Calculated properties

Formula & Symmetry & Functional & Result \\
\hline
ZrAu & P4/mmm & PBEsol & computed band gap 0.00 eV \\
cubic Ti3TaN & Pm-3m & HSE06 & density of states within about 0.2 eV of the Fermi level 0.360 states/eV per atom; shear modulus (Hill average) 104.2 GPa; Young's modulus (Hill average) 265.3 GPa; elastic constant C11 289.7 GPa; elastic constant C12 147.5 GPa; elastic constant C44 134.7 GPa \\
tetragonal Ga4NPAs2 & P-42m & GFN1-xTB (tight binding) & volume 20.5 Å³ per atom \\
cubic ZnCo2Ga & Fm-3m & PET-OMat-S (machine-learned potential) & lowest optical phonon at the zone centre (negative if imaginary) 198.9 cm⁻¹ \\